Task: estimate the HSE06 on r²SCAN geometries result for an O atom (bonded to 2 In, 1 Ga and 1 Zn; 3.80 Å from the defect) at an O vacancy holding one H (charge +1; as H on metal; the missing O was bonded to 2 In and 1 Ga; nearest metals Ga at 1.9 Å, In at 2.4 Å, In at 2.9 Å, Zn at 3.3 Å and Zn at 4.0 Å) in reduced-density amorphous InGaZnO4 (ρ = 4.75 g cm⁻³) (remark: such values missed their lab check; a learned potential made the glass).
Answer: quadrupole coupling C_Q of ¹⁷O -3.13 MHz

Task: estimate the r2SCAN result for MnP-type NiSi [Pnma] (remark: not checked against measurements).
Answer: share of the Fermi surface area (open sheets) 49 % and share of the Fermi surface area (closed electron pockets) 51 %